Formula & Space group & System & Method & Remark & Result \\
\hline
TiRu5Si4(101) & P4/mmm & slab thickness = 11.5 Å & HISS & - & calculated band gap Eg 0.00 eV \\
Hf2Nb2In & I4/mmm & Sn substituting for In, 1 in 5 & HSE06 & - & N(E) within ~0.4 eV of EF 0.706 states/eV per atom \\
AlNbCN & P3m1 & neutral Nb monovacancy (V_Nb) (next to 4 C), 36-atom supercell & r2SCAN+SOC & - & N(E) within ~0.4 eV of EF 0.316 states/eV per atom \\
MgZn4S4Se(100) & Imm2 & slab thickness = 7.7 Å & HSE06 & - & calculated minimum direct band gap 3.365 eV \\
CuMn2Ge2 & Pmma & neutral C interstitial, 30-atom cell, from the pure elements & r2SCAN & - & E_f 1.94 eV \\
BaMnP2O7 & P-1 & - & N12 & - & maximum local spin moment 4.477 Bohr magnetons \\
Pd3CuIn2(110) & P4/mmm & slab thickness = 6.9 Å & r2SCAN & - & mean nearest-neighbour distance 2.661 Å; slab thickness between the outermost nuclei 5.083 Å; separation of the closest pair of atoms 2.584 Å \\
AuBi2F12 & P-1 & atomically thin sheet, number of layers: 2 & rVV10 & doubtful: the cells may differ in a second way, such as a distortion that only some of them made, so their differences needn't come from the stated change & cleaving energy 0.21 J/m² \\
In2Al3P4Sb & Cm & - & PET-OMat-S (machine-learned potential) & - & E_f -0.37 eV atom⁻¹ \\
HgP2(001) & P4_32_12 & slab thickness = 19.6 Å & HSE06 & - & VBM depth below vacuum 5.11 eV \\
chromium pentafluoride & Pbcm & substitutional Mn impurity at the Cr site (Mn_Cr), 1/4 substitution & EV93 & doubtful & calculated max. energy gap near EF 0.656 eV \\
MoCuAl4 & P4/mmm & (101) surface, 16.9 Å film & r2SCAN & - & mean nearest-neighbour distance 2.490 Å; slab thickness between the outermost nuclei 14.89 Å; separation of the closest pair of atoms 2.403 Å \\